Computed values

Q: What does r2SCAN give for melt-quenched amorphous Fe-B-Co (30 at.% B and 17 at.% Co, balance Fe) (remark: a learned potential made the glass)?
A: The density is 7.348 g/cm³, the mean coordination is 12.1, the mean bond length is 2.405 Å and the formation energy is -0.0296 eV/atom.

Task: estimate the r2SCAN+rVV10 result for glassy zirconium titanium barium oxide (Zr0.5Ti0.45Ba0.05O1.95) (remark: a learned potential made the glass).
Answer: density 4.797 g/cm³, Young's modulus 110 GPa, mean coordination of the cations 6.30, mean bond length 2.114 Å and formation energy -3.49 eV/atom

Task: estimate the r2SCAN+rVV10 result for glassy zirconium titanium niobium oxide (Zr0.5Ti0.35Nb0.15O2.075) (remark: a learned potential made the glass).
Answer: density 4.756 g/cm³, Young's modulus 111 GPa, mean coordination of the cations 6.02, mean bond length 2.045 Å and formation energy -3.39 eV/atom

Task: estimate the r2SCAN+rVV10 result for glassy Se-Sb-Ag-Ge (25 at.% Sb, 7 at.% Ag and 7 at.% Ge, balance Se) (remark: a learned potential made the glass).
Answer: density 5.199 g/cm³, Young's modulus 19.1 GPa, mean coordination 2.86, mean bond length 2.606 Å and formation energy -0.160 eV/atom

Task: estimate the r2SCAN+rVV10 result for glassy zirconium bismuth niobium oxide (Zr0.5Bi0.35Nb0.15O1.9) (remark: a learned potential made the glass).
Answer: density 6.398 g/cm³, Young's modulus 82.0 GPa, mean coordination of the cations 5.91, mean bond length 2.163 Å and formation energy -2.80 eV/atom

Q: What does r2SCAN+rVV10 give for glassy bismuth barium oxide (Bi0.55Ba0.45O1.275) (remark: a learned potential made the glass)?
A: The density is 6.907 g/cm³, the Young's modulus is 34.0 GPa, the mean coordination of the cations is 5.05, the mean bond length is 2.489 Å and the formation energy is -1.96 eV/atom.

Q: What does r2SCAN give for melt-quenched amorphous W-B-Nb (18 at.% B and 12 at.% Nb, balance W) (remark: a learned potential made the glass)?
A: The density is 15.92 g/cm³, the mean coordination is 12.2, the mean bond length is 2.782 Å and the formation energy is 0.176 eV/atom.

Task: estimate the r2SCAN+rVV10 result for amorphous Zr50Bi30Pb20 oxide (remark: a learned potential made the glass).
Answer: density 6.706 g/cm³, Young's modulus 64.2 GPa, mean coordination of the cations 5.55, mean bond length 2.213 Å and formation energy -2.59 eV/atom

Task: estimate the r2SCAN+rVV10 result for amorphous Ta50Pb30Ti20 oxide (remark: a learned potential made the glass).
Answer: density 7.422 g/cm³, Young's modulus 66.1 GPa, mean coordination of the cations 5.79, mean bond length 2.143 Å and formation energy -2.76 eV/atom

Q: What does r2SCAN+rVV10 give for amorphous Si40B36Al24 oxynitride with 50% N (remark: a learned potential made the glass)?
A: The density is 2.581 g/cm³, the Young's modulus is 140 GPa, the mean coordination of the cations is 3.68, the mean bond length is 1.651 Å and the formation energy is -1.89 eV/atom.

Task: estimate the r2SCAN result for melt-quenched amorphous Co-B-Fe (30 at.% B and 11 at.% Fe, balance Co) (remark: a learned potential made the glass).
Answer: density 7.936 g/cm³, mean coordination 12.0, mean bond length 2.360 Å and formation energy -0.0305 eV/atom

Q: What does r2SCAN+rVV10 give for glassy zirconium niobium oxide (Zr0.83Nb0.17O2.085) (remark: a learned potential made the glass)?
A: The density is 5.384 g/cm³, the Young's modulus is 127 GPa, the mean coordination of the cations is 6.58, the mean bond length is 2.116 Å and the formation energy is -3.50 eV/atom.

Task: estimate the r2SCAN+rVV10 result for amorphous Hf78Nb17Al5 oxide (remark: a learned potential made the glass).
Answer: density 8.431 g/cm³, Young's modulus 136 GPa, mean coordination of the cations 6.35, mean bond length 2.082 Å and formation energy -3.54 eV/atom

Task: estimate the r2SCAN+rVV10 result for glassy Te-S-Sb-Ge (27 at.% S, 20 at.% Sb and 17 at.% Ge, balance Te) (remark: a learned potential made the glass).
Answer: density 4.788 g/cm³, Young's modulus 19.5 GPa, mean coordination 2.61, mean bond length 2.597 Å and formation energy -0.0908 eV/atom

Q: What does r2SCAN+rVV10 give for glassy Se-Te-Si (27 at.% Te and 21 at.% Si, balance Se) (remark: a learned potential made the glass)?
A: The density is 4.157 g/cm³, the Young's modulus is 14.2 GPa, the mean coordination is 2.45, the mean bond length is 2.417 Å and the formation energy is -0.202 eV/atom.

Q: What does r2SCAN give for melt-quenched amorphous Co-P (17 at.% P, balance Co) (remark: a learned potential made the glass)?
A: The density is 8.268 g/cm³, the mean coordination is 12.2, the mean bond length is 2.478 Å and the formation energy is -0.0670 eV/atom.

Task: estimate the r2SCAN result for melt-quenched amorphous Ca-Zr-La-Mg (20 at.% Zr, 7 at.% La and 5 at.% Mg, balance Ca) (remark: a learned potential made the glass).
Answer: density 2.475 g/cm³, mean coordination 12.2, mean bond length 3.747 Å and formation energy 0.154 eV/atom

Task: estimate the r2SCAN+rVV10 result for glassy Se-Sb-Ge (20 at.% Sb and 16 at.% Ge, balance Se) (remark: a learned potential made the glass).
Answer: density 4.679 g/cm³, Young's modulus 17.1 GPa, mean coordination 2.56, mean bond length 2.506 Å and formation energy -0.197 eV/atom

Q: What does r2SCAN+rVV10 give for glassy SiMgON (25.7 at.% Si, 14.5 at.% Mg, 47.9 at.% O and 12 at.% N) (remark: a learned potential made the glass)?
A: The density is 2.791 g/cm³, the Young's modulus is 121 GPa, the mean coordination of the cations is 4.32, the mean bond length is 1.817 Å and the formation energy is -2.57 eV/atom.

Q: What does r2SCAN+rVV10 give for glassy tin germanium tungsten oxide (Sn0.52Ge0.28W0.2O2.2) (remark: a learned potential made the glass)?
A: The density is 5.824 g/cm³, the Young's modulus is 81.4 GPa, the mean coordination of the cations is 5.30, the mean bond length is 1.954 Å and the formation energy is -1.81 eV/atom.

Task: estimate the r2SCAN+rVV10 result for glassy Te-S-Si-As (30 at.% S, 15 at.% Si and 5 at.% As, balance Te) (remark: a learned potential made the glass).
Answer: density 4.142 g/cm³, Young's modulus 14.8 GPa, mean coordination 2.41, mean bond length 2.456 Å and formation energy -0.208 eV/atom

Task: estimate the r2SCAN+rVV10 result for glassy silicon aluminum oxide (Si0.62Al0.38O1.81) (remark: a learned potential made the glass).
Answer: density 2.330 g/cm³, Young's modulus 74.2 GPa, mean coordination of the cations 4.06, mean bond length 1.673 Å and formation energy -3.01 eV/atom

Q: What does r2SCAN+rVV10 give for amorphous Si5Se62Te33 (remark: a learned potential made the glass)?
A: The density is 4.732 g/cm³, the Young's modulus is 15.7 GPa, the mean coordination is 2.18, the mean bond length is 2.508 Å and the formation energy is 0.0293 eV/atom.

Q: What does a learned potential give for glassy silicon magnesium oxide (Si0.95Mg0.05O1.95)?
A: The density is 2.209 g/cm³, the number density is 66.40 atoms/nm³ and the mean coordination of the cations is 4.02.

Task: estimate the a learned potential result for glassy aluminum lanthanum silicon oxide (Al0.5La0.36Si0.14O1.57).
Answer: density 4.262 g/cm³, number density 71.30 atoms/nm³ and mean coordination of the cations 5.221

Task: estimate the r2SCAN result for amorphous Co72Fe15Hf7B6 (remark: a learned potential made the glass).
Answer: density 9.286 g/cm³, mean coordination 12.4, mean bond length 2.535 Å and formation energy 0.0102 eV/atom

Task: estimate the a learned potential result for glassy S-Ge-Ga-Si (25 at.% Ge, 15 at.% Ga and 5 at.% Si, balance S).
Answer: density 3.248 g/cm³, number density 41.05 atoms/nm³ and mean coordination 2.983

Task: estimate the r2SCAN+rVV10 result for amorphous Bi70Pb20Ti10 oxide (remark: a learned potential made the glass).
Answer: density 7.966 g/cm³, Young's modulus 40.1 GPa, mean coordination of the cations 4.80, mean bond length 2.239 Å and formation energy -1.51 eV/atom

Task: estimate the r2SCAN+rVV10 result for glassy silicon aluminum zinc oxide (Si0.57Al0.27Zn0.16O1.705) (remark: a learned potential made the glass).
Answer: density 2.852 g/cm³, Young's modulus 83.8 GPa, mean coordination of the cations 4.05, mean bond length 1.730 Å and formation energy -2.84 eV/atom

Task: estimate the r2SCAN result for melt-quenched amorphous W-B-Ta (37 at.% B and 5 at.% Ta, balance W) (remark: a learned potential made the glass).
Answer: density 15.84 g/cm³, mean coordination 11.5, mean bond length 2.612 Å and formation energy 0.0134 eV/atom

Task: estimate the r2SCAN+rVV10 result for a-La–Zr–Hf–O–N (18.5 at.% La, 11.5 at.% Zr, 7 at.% Hf, 59.9 at.% O and 3.2 at.% N) (remark: a learned potential made the glass).
Answer: density 6.558 g/cm³, Young's modulus 95.1 GPa, mean coordination of the cations 6.50, mean bond length 2.316 Å and formation energy -3.61 eV/atom

Q: What does r2SCAN give for amorphous Mo55B40N5 (remark: a learned potential made the glass)?
A: The density is 8.348 g/cm³, the mean coordination is 10.9, the mean bond length is 2.524 Å and the formation energy is -0.119 eV/atom.